Computed values

Crystal  Space group  Theory  Result
RuSbO4  I41md, no. 109  r2SCAN and HSE06  elastic constant C11 471 GPa; elastic constant C12 23.9 GPa; elastic constant C13 151 GPa; elastic constant C33 498 GPa; elastic constant C44 99.9 GPa; elastic constant C66 34.7 GPa
vanadium dioxyfluoride (VO2F)  Cc, no. 9  r²SCAN  elastic constant C46 -29.3 GPa
CaSc2TiO6  R3  r²SCAN  elastic constant C15 14.3 GPa
Sc2Zr5O13  R3  r²SCAN  elastic constant C15 -24.0 GPa
Ca2VO3(AsO4)  Cm, no. 8  r²SCAN  elastic constant C11 155 GPa; elastic constant C12 52.7 GPa; elastic constant C13 66.4 GPa; elastic constant C22 109 GPa; elastic constant C23 73.7 GPa; elastic constant C33 119 GPa
lecontite (NH4NaSO4·2H2O)  -  r2SCAN+rVV10 and r2SCAN  elastic constant C11 34.7 GPa; elastic constant C12 21.5 GPa; elastic constant C13 17.2 GPa; elastic constant C22 48.4 GPa; elastic constant C23 17.9 GPa; elastic constant C33 55.6 GPa
Zn2SnGeAs4  I-4  r²SCAN  elastic constant C11 101 GPa; elastic constant C12 47.7 GPa; elastic constant C13 48.5 GPa; elastic constant C33 102 GPa; elastic constant C44 51.0 GPa; elastic constant C66 50.3 GPa
CaB2N2H10  C2  r2SCAN+rVV10 and r2SCAN  elastic constant C44 3.9 GPa; elastic constant C55 4.1 GPa; elastic constant C66 18.6 GPa; elastic constant C15 -0.1 GPa; elastic constant C25 0.0 GPa; elastic constant C35 -2.0 GPa